Calculated properties

formula	case	method	remark	E$_{elec}$(products) − E$_{elec}$(reactants) [eV]	Δ$_{r}$G at 200 °C, p$_{i}$ = 1 bar for every gas [eV]	Δ$_{r}$G at 300 °C, p$_{i}$ = 1 bar for every gas [eV]	Δ$_{r}$G at 400 °C, p$_{i}$ = 1 bar for every gas [eV]
reaction Ru(cod)(CO)3(g) + 2 CH3CH(CH3)OH(g) → Ru(s) + 2 CH3C(CH2)OH(g) + 4 C2H4(g) + 3 CO(g)	cod: 1,5-cyclooctadiene	rev-vdW-DF2	this method missed its lab check, putting depositions too far uphill	6.22	0.95	-0.03	-1.01
the reaction Mo(C6H6)(CO)3(g) + 3/4 CH3CH2OH(g) → Mo(s) + 5/4 C6H6(g) + 3/4 CH3CHO(g) + 3/2 CO2(g)	-	rev-vdW-DF2	this method missed its lab check, putting depositions too far uphill	-0.70	-1.77	-1.98	-2.18